Calculated properties

Within r2SCAN, Y2Ru4Ge3P (P4mm) is found to have a minimum ruthenium–phosphorus bond distance d_min of 2.32 Å, a minimum ruthenium–germanium bond distance d_min of 2.42 Å, a minimum yttrium–ruthenium bond distance d_min of 3.16 Å and a minimum yttrium–germanium bond distance d_min of 3.18 Å.
Within r2SCAN, LaRhAu2 (C2/c) is found to have a first-neighbor distance r(Au–Au) of 2.69 Å, a minimum rhodium–gold bond distance d_min of 2.69 Å and a minimum lanthanum–rhodium bond distance d_min of 2.93 Å.